Au4Ag4Ge (I4/mmm, No. 139), lattice parameters set to Au4Ag4Sn values by r²SCAN → mean nearest-neighbour (NN) spacing 2.917 Å, Ge-site bond length averaged over the 12 nearest neighbours 2.949 Å
Ag3Ni3Al (R3m, No. 160), lattice parameters set to Ag3Cu3Al values by GGA-PBEsol → mean nearest-neighbour (NN) spacing 2.602 Å, Ni-site bond length averaged over the 12 nearest neighbours 2.704 Å
Ni2CuSn (P4/mmm), on the lattice of Pd2CuSn by r²SCAN → mean nearest-neighbour (NN) spacing 2.772 Å, Ni-site bond length averaged over the 12 nearest neighbours 2.791 Å
YTi3N4 (P6_3/mmc, No. 194), lattice parameters set to YHf3N4 values by r²SCAN → mean nearest-neighbour (NN) spacing 2.265 Å, Ti-site bond length averaged over the 6 nearest neighbours 2.247 Å